Computed values

Q: What does MEAM (force field) give for L12 CuNi3?
A: The G_VRH is 81.92 GPa, the Young's modulus E in the Hill approximation is 212.8 GPa, the alloy formation energy referenced to the Fm-3m phases of nickel and copper is 30.00 meV per atom, the Poisson's ratio ν_H in the Hill approximation is 0.299, the longitudinal acoustic velocity (polycrystalline average) is 5.655 km/s and the transverse elastic wave velocity in the polycrystal is 3.028 km/s.

As measured, CuBr (F-43m) has a C11 of 43.5 GPa, a C12 of 34.9 GPa and a C44 of 14.7 GPa.
Q: What does PET-MAD-S 1.6 (machine-learned potential) give for gamma-copper monobromide (space group F-43m)?
A: The G_VRH is 11.07 GPa, the Young's modulus E in the Hill approximation is 31.04 GPa, the second-order elastic constant C11 is 60.23 GPa, the second-order elastic constant C12 is 48.89 GPa, the second-order elastic constant C44 is 17.29 GPa and the Poisson's ratio ν_H in the Hill approximation is 0.402.

Q: What does MACE-MPA-0+D3(BJ) (machine-learned potential) give for Zn2GaIn3O8 (space group R-3m)?
A: The G_VRH is 60.07 GPa, the Young's modulus E in the Hill approximation is 158.7 GPa, the second-order elastic constant C11 is 231.7 GPa, the second-order elastic constant C12 is 107.6 GPa, the second-order elastic constant C13 is 99.39 GPa and the second-order elastic constant C33 is 252.3 GPa.

Task: estimate the SevenNet-l3i5+D3(BJ) (machine-learned potential) result for Cu2InAlO4 (space group C2/m).
Answer: G_VRH 52.09 GPa, Young's modulus E in the Hill approximation 140.7 GPa, Poisson's ratio ν_H in the Hill approximation 0.351, longitudinal acoustic velocity (polycrystalline average) 6.244 km/s, transverse elastic wave velocity in the polycrystal 2.995 km/s and Debye temperature Θ_D from the average sound velocity 439.2 K

Task: estimate the SevenNet-0 (machine-learned potential) result for PdNi4 (space group C2/m).
Answer: G_VRH 59.17 GPa, Young's modulus E in the Hill approximation 162.7 GPa, Poisson's ratio ν_H in the Hill approximation 0.374, longitudinal acoustic velocity (polycrystalline average) 5.535 km/s, transverse elastic wave velocity in the polycrystal 2.481 km/s and Debye temperature Θ_D from the average sound velocity 366.1 K

Task: estimate the PET-OMAD-S (machine-learned potential) result for RuRh3 (space group Pm-3m).
Answer: G_VRH 187.6 GPa, Young's modulus E in the Hill approximation 462.3 GPa, alloy formation energy referenced to the Fm-3m phases of ruthenium and rhodium 17.32 meV per atom, Poisson's ratio ν_H in the Hill approximation 0.232, longitudinal acoustic velocity (polycrystalline average) 6.517 km/s and transverse elastic wave velocity in the polycrystal 3.849 km/s

Experiment gives Ge (Fd-3m) a shear modulus of 52 GPa (diamond cubic, 300 K, square root of c44(c11-c12)/2 from single-crystal constants), a Young's modulus of 131.1 GPa (298 K), a C11 of 128.9 GPa (cubic, single crystal), a C12 of 48 GPa (single crystal, 300 K), a C44 of 66.8 GPa (single crystal, 298 K) and a Poisson's ratio of 0.28.
Q: What does LDA give for α-germanium?
A: The G_VRH is 54.53 GPa, the Young's modulus E in the Hill approximation is 130.7 GPa, the second-order elastic constant C11 is 126.8 GPa, the second-order elastic constant C12 is 45.10 GPa, the second-order elastic constant C44 is 66.19 GPa and the Poisson's ratio ν_H in the Hill approximation is 0.199.

Task: estimate the PET-OMat-S (machine-learned potential) result for PdNiGeSi (space group Pmc2_1).
Answer: G_VRH 52.28 GPa and Young's modulus E in the Hill approximation 139.3 GPa

Q: What does GFN1-xTB (tight binding) give for zincblende SiGe?
A: The G_VRH is 39.00 GPa, the Young's modulus E in the Hill approximation is 99.96 GPa, the second-order elastic constant C11 is 114.2 GPa, the second-order elastic constant C12 is 57.36 GPa, the second-order elastic constant C44 is 48.20 GPa and the Poisson's ratio ν_H in the Hill approximation is 0.282.

Q: What does SevenNet-0+D3(BJ) (machine-learned potential) give for Cs3RbH4 (space group Pm-3m)?
A: The G_VRH is 8.36 GPa, the Young's modulus E in the Hill approximation is 21.29 GPa, the highest zone-center phonon frequency of the computed cell is 427.7 cm^-1 and the CsH–RbH mixing energy (Fm-3m endmembers as reference) is 3.644 meV per atom.

Task: estimate the SevenNet-0 (machine-learned potential) result for CaSn3Ta4O14 (space group R-3m).
Answer: G_VRH 75.62 GPa, Young's modulus E in the Hill approximation 193.3 GPa, highest zone-center phonon frequency of the computed cell 817.6 cm^-1, Poisson's ratio ν_H in the Hill approximation 0.278, longitudinal acoustic velocity (polycrystalline average) 5.798 km/s and transverse elastic wave velocity in the polycrystal 3.214 km/s

Task: estimate the PBEsol result for AlGaSb2 (space group P-4m2).
Answer: G_VRH 29.91 GPa, Young's modulus E in the Hill approximation 75.51 GPa, GaSb–AlSb mixing energy (F-43m endmembers as reference) 4.284 meV per atom and longitudinal acoustic velocity (polycrystalline average) 4.363 km/s

Q: What does PBE give for MgZnCdHgSe4 (space group Pm)?
A: The G_VRH is 17.18 GPa, the Young's modulus E in the Hill approximation is 45.89 GPa, the highest zone-center phonon frequency of the computed cell is 280.3 cm^-1, the MgCd2HgSe4–MgZn2HgSe4 mixing energy (Pmm2 endmembers as reference) is 1.766 meV per atom, the Poisson's ratio ν_H in the Hill approximation is 0.336 and the longitudinal acoustic velocity (polycrystalline average) is 3.586 km/s.

Task: estimate the PET-OMAD-S (machine-learned potential) result for HfZr5N6 (space group C2/m).
Answer: G_VRH 137.2 GPa, Young's modulus E in the Hill approximation 346.7 GPa, Poisson's ratio ν_H in the Hill approximation 0.264, longitudinal acoustic velocity (polycrystalline average) 7.094 km/s, transverse elastic wave velocity in the polycrystal 4.019 km/s and Debye temperature Θ_D from the average sound velocity 585.9 K

Q: What does rigid-ion Morse (force field) give for Sn3SiO8 (space group C2/m)?
A: The G_VRH is 119.8 GPa and the Young's modulus E in the Hill approximation is 306.7 GPa.

Q: What does PBEsol give for CsRbPtI6 (space group F-43m)?
A: The G_VRH is 5.97 GPa, the Young's modulus E in the Hill approximation is 15.35 GPa, the highest zone-center phonon frequency of the computed cell is 182.5 cm^-1, the Rb2PtI6–Cs2PtI6 mixing energy (Fm-3m endmembers as reference) is 0.501 meV per atom, the Poisson's ratio ν_H in the Hill approximation is 0.285 and the longitudinal acoustic velocity (polycrystalline average) is 1.893 km/s.

Task: estimate the PET-OMat-S (machine-learned potential) result for FeCoPdNi (space group Pmmm).
Answer: G_VRH 82.89 GPa, Young's modulus E in the Hill approximation 215.5 GPa and Poisson's ratio ν_H in the Hill approximation 0.300

Q: What does PET-OMAD-S (machine-learned potential) give for Y3In2Al2GaN8 (space group Cm)?
A: The G_VRH is 81.56 GPa, the Young's modulus E in the Hill approximation is 207.6 GPa and the highest zone-center phonon frequency of the computed cell is 647.4 cm^-1.

Q: What does r2SCAN give for chalcopyrite MgSiAs2 (space group I-42d)?
A: The G_VRH is 32.62 GPa, the Young's modulus E in the Hill approximation is 84.09 GPa, the second-order elastic constant C11 is 106.8 GPa, the second-order elastic constant C12 is 46.19 GPa, the second-order elastic constant C13 is 54.60 GPa and the second-order elastic constant C33 is 77.65 GPa.

Task: estimate the PET-OMAD-S (machine-learned potential) result for Cd2SSe (space group Pmn2_1).
Answer: G_VRH 15.21 GPa, Young's modulus E in the Hill approximation 41.78 GPa, Poisson's ratio ν_H in the Hill approximation 0.373, longitudinal acoustic velocity (polycrystalline average) 3.774 km/s, transverse elastic wave velocity in the polycrystal 1.696 km/s and Debye temperature Θ_D from the average sound velocity 191.3 K

Q: What does PBE give for Sc5InN6 (space group C2/m)?
A: The G_VRH is 134.2 GPa, the Young's modulus E in the Hill approximation is 326.2 GPa and the harmonic mean of the directional hole effective masses is 0.487 m_0.

Task: estimate the MACE-MPA-0 (machine-learned potential) result for Ni7Si4 (space group P-6m2).
Answer: G_VRH 60.62 GPa, Young's modulus E in the Hill approximation 163.5 GPa, second-order elastic constant C11 298.3 GPa, second-order elastic constant C12 197.8 GPa, second-order elastic constant C13 89.20 GPa and second-order elastic constant C33 287.3 GPa

Task: estimate the MACE-MPA-0 (machine-learned potential) result for Ta2Nb2C3 (space group R3m).
Answer: G_VRH 77.89 GPa, Young's modulus E in the Hill approximation 214.8 GPa, second-order elastic constant C11 516.9 GPa, second-order elastic constant C12 212.6 GPa, second-order elastic constant C13 190.2 GPa and second-order elastic constant C33 451.6 GPa

Task: estimate the PET-MAD-S 1.6 (machine-learned potential) result for Ag6Cr2O8BrCl (space group P4mm).
Answer: G_VRH 9.55 GPa, Young's modulus E in the Hill approximation 27.21 GPa, highest zone-center phonon frequency of the computed cell 839.0 cm^-1, Poisson's ratio ν_H in the Hill approximation 0.424, longitudinal acoustic velocity (polycrystalline average) 3.574 km/s and transverse elastic wave velocity in the polycrystal 1.299 km/s

Task: estimate the MACE-MPA-0 (machine-learned potential) result for ZnCdSn2O6 (space group Cm).
Answer: G_VRH 54.02 GPa, Young's modulus E in the Hill approximation 137.2 GPa, highest zone-center phonon frequency of the computed cell 668.0 cm^-1, Poisson's ratio ν_H in the Hill approximation 0.270, longitudinal acoustic velocity (polycrystalline average) 5.239 km/s and transverse elastic wave velocity in the polycrystal 2.940 km/s

Q: What does PET-MAD-S 1.6 (machine-learned potential) give for InGa3As2Sb2 (space group P3m1)?
A: The G_VRH is 29.08 GPa, the Young's modulus E in the Hill approximation is 73.60 GPa, the second-order elastic constant C11 is 90.26 GPa, the second-order elastic constant C12 is 33.80 GPa, the second-order elastic constant C13 is 26.51 GPa and the second-order elastic constant C33 is 118.5 GPa.

Q: What does GFN1-xTB (tight binding) give for Ge5C3 (space group P-43m)?
A: The G_VRH is 68.98 GPa, the Young's modulus E in the Hill approximation is 173.8 GPa, the highest zone-center phonon frequency of the computed cell is 513.4 cm^-1, the alloy formation energy referenced to the Fd-3m phases of carbon and germanium is 1015 meV per atom, the Poisson's ratio ν_H in the Hill approximation is 0.260 and the empirical Vickers hardness estimate is 10.42 GPa.

Task: estimate the SevenNet-0 (machine-learned potential) result for CoNi4Al5 (space group P4/mmm).
Answer: G_VRH 44.77 GPa, Young's modulus E in the Hill approximation 123.6 GPa, second-order elastic constant C11 198.4 GPa, second-order elastic constant C12 157.6 GPa, second-order elastic constant C13 158.7 GPa and second-order elastic constant C33 204.0 GPa

Q: What does RPBE give for ScAl3N4 (space group Pm-3m)?
A: The G_VRH is 174.7 GPa, the Young's modulus E in the Hill approximation is 413.7 GPa, the ScN–AlN mixing energy (Fm-3m endmembers as reference) is 166.5 meV per atom, the Poisson's ratio ν_H in the Hill approximation is 0.184, the longitudinal acoustic velocity (polycrystalline average) is 10.68 km/s and the transverse elastic wave velocity in the polycrystal is 6.647 km/s.

Task: estimate the MACE-MPA-0 (machine-learned potential) result for Tl3Ag (space group Fm-3m).
Answer: G_VRH 0.59 GPa, Young's modulus E in the Hill approximation 1.76 GPa, highest zone-center phonon frequency of the computed cell 61.81 cm^-1 and Poisson's ratio ν_H in the Hill approximation 0.490

Task: estimate the PBEsol result for SiGe3N4O2 (space group P1).
Answer: G_VRH 67.02 GPa, Young's modulus E in the Hill approximation 160.3 GPa, highest zone-center phonon frequency of the computed cell 974.0 cm^-1, Si2N2O–Ge2N2O mixing energy (Cmc21 endmembers as reference) 1.596 meV per atom, Poisson's ratio ν_H in the Hill approximation 0.196 and longitudinal acoustic velocity (polycrystalline average) 6.531 km/s

Q: What does SevenNet-l3i5 (machine-learned potential) give for GaAlNP (space group P3m1)?
A: The G_VRH is 40.12 GPa, the Young's modulus E in the Hill approximation is 107.2 GPa, the second-order elastic constant C11 is 152.3 GPa, the second-order elastic constant C12 is 84.65 GPa, the second-order elastic constant C13 is 81.54 GPa and the second-order elastic constant C33 is 184.8 GPa.